{"formula": "NbSr4Sb3O14", "sg": "Cm", "xc": "DFT (PBEsol)", "minimum distance from O to its nearest neighbors [Å]": 1.890, "distance from oxygen to the furthest atom in its first coordination sphere [Å]": 2.114}
{"formula": "Ta2VScO8", "sg": "P2", "xc": "r2SCAN meta-GGA", "minimum distance from O to its nearest neighbors [Å]": 1.889, "distance from oxygen to the furthest atom in its first coordination sphere [Å]": 2.139}
{"formula": "Nb13LiO33", "sg": "C2/m", "case": "+2.25% shear strain between [100] and [010]", "xc": "HSE06 hybrid DFT", "minimum distance from O to its nearest neighbors [Å]": 1.747, "distance from oxygen to the furthest atom in its first coordination sphere [Å]": 2.235}
{"formula": "Sn2ZnMgP4O16", "sg": "C2/m", "xc": "r2SCAN meta-GGA", "minimum distance from O to its nearest neighbors [Å]": 1.482, "distance from oxygen to the furthest atom in its first coordination sphere [Å]": 1.568}
{"formula": "monoclinic Nb12O29", "xc": "r2SCAN meta-GGA", "minimum distance from O to its nearest neighbors [Å]": 1.753, "distance from oxygen to the furthest atom in its first coordination sphere [Å]": 2.379}
{"formula": "LuAlLa2O6", "sg": "Pm", "xc": "DFT (PBEsol)", "minimum distance from O to its nearest neighbors [Å]": 1.769, "distance from oxygen to the furthest atom in its first coordination sphere [Å]": 2.456}
{"formula": "Te2SeSO8", "sg": "Cm", "xc": "r2SCAN meta-GGA", "minimum distance from O to its nearest neighbors [Å]": 1.515, "distance from oxygen to the furthest atom in its first coordination sphere [Å]": 2.057}
{"formula": "LiAs3O8", "sg": "C2/m", "xc": "r2SCAN meta-GGA", "minimum distance from O to its nearest neighbors [Å]": 1.622, "distance from oxygen to the furthest atom in its first coordination sphere [Å]": 1.849}
{"formula": "TiPbGeO5", "sg": "C2/c", "case": "at 8 GPa", "xc": "r2SCAN meta-GGA", "remark": "doubtful: two programs disagree under PBEsol", "minimum distance from O to its nearest neighbors [Å]": 1.751}
{"formula": "BiMnCa2O6", "sg": "C2/m", "xc": "r2SCAN meta-GGA", "minimum distance from O to its nearest neighbors [Å]": 1.912, "distance from oxygen to the furthest atom in its first coordination sphere [Å]": 1.943}
{"formula": "Pt2SnO6", "sg": "C2/m", "xc": "HSE06+D3", "minimum distance from O to its nearest neighbors [Å]": 2.008, "distance from oxygen to the furthest atom in its first coordination sphere [Å]": 2.098}
{"formula": "monoclinic BiBaO3", "sg": "C2/m", "xc": "HSE06 hybrid DFT", "minimum distance from O to its nearest neighbors [Å]": 2.108, "distance from oxygen to the furthest atom in its first coordination sphere [Å]": 2.312}
{"formula": "ordered Ta1.5Nb0.5O5", "sg": "Cm", "xc": "HSE06 hybrid DFT", "minimum distance from O to its nearest neighbors [Å]": 1.865, "distance from oxygen to the furthest atom in its first coordination sphere [Å]": 2.197}
{"formula": "ZnLiKO2", "sg": "C2/m", "xc": "r2SCAN meta-GGA", "minimum distance from O to its nearest neighbors [Å]": 1.916, "distance from oxygen to the furthest atom in its first coordination sphere [Å]": 2.119}
{"formula": "SnNb2O6", "sg": "C2/c", "xc": "r2SCAN meta-GGA", "minimum distance from O to its nearest neighbors [Å]": 1.838, "distance from oxygen to the furthest atom in its first coordination sphere [Å]": 2.198}
{"formula": "CaSeO3", "sg": "P21/c", "xc": "r2SCAN meta-GGA", "minimum distance from O to its nearest neighbors [Å]": 1.699, "distance from oxygen to the furthest atom in its first coordination sphere [Å]": 1.725}
{"formula": "Zr3Sc6SO2", "sg": "C2/m", "xc": "r2SCAN meta-GGA", "minimum distance from O to its nearest neighbors [Å]": 2.174, "distance from oxygen to the furthest atom in its first coordination sphere [Å]": 2.486}
{"formula": "LuYH2O2S2", "sg": "Pm", "xc": "r2SCAN meta-GGA", "minimum distance from O to its nearest neighbors [Å]": 0.972, "distance from oxygen to the furthest atom in its first coordination sphere [Å]": 0.973}
{"formula": "R-Nb2O5", "xc": "HSE06 hybrid DFT", "minimum distance from O to its nearest neighbors [Å]": 1.761, "distance from oxygen to the furthest atom in its first coordination sphere [Å]": 2.187}
{"formula": "W10O29", "sg": "P2/m", "case": "+3.6% shear strain between [001] and [010]", "xc": "r2SCAN meta-GGA", "minimum distance from O to its nearest neighbors [Å]": 1.745}
{"formula": "C5H9NO3S", "sg": "P1", "case": "at 1.5 GPa", "xc": "r2SCAN+D3(BJ)", "remark": "doubtful: two programs disagree under rVV10", "minimum distance from O to its nearest neighbors [Å]": 1.051}
{"formula": "La2TaNbO8", "sg": "C2", "xc": "DFT (PBEsol)", "minimum distance from O to its nearest neighbors [Å]": 1.853, "distance from oxygen to the furthest atom in its first coordination sphere [Å]": 1.935}
{"formula": "NiWO4", "sg": "P2/c", "xc": "HSE06 hybrid DFT", "minimum distance from O to its nearest neighbors [Å]": 1.796, "distance from oxygen to the furthest atom in its first coordination sphere [Å]": 2.113}
{"formula": "Ti2Al2O7", "sg": "C2/c", "xc": "r2SCAN meta-GGA", "minimum distance from O to its nearest neighbors [Å]": 1.755, "distance from oxygen to the furthest atom in its first coordination sphere [Å]": 1.972}